First-principles data

| Compound | Space group | Theory | Calculated E_gap [eV] |
|---|---|---|---|
| AuTaF₆ | P4₂/mcm, #132 | GW (G₀W₀@HSE06) | 5.48 |